formula, symmetry, system, method, average volume per atom [Å³/atom]
B₂NP, R3m, under biaxial strain of -2% in the (0001) plane, PET-MAD-S 1.6 (machine-learned potential), 8.5
TiV2NbO8, Cmmm, -1.2% biaxial strain in the (100) plane, r2SCAN, 10.3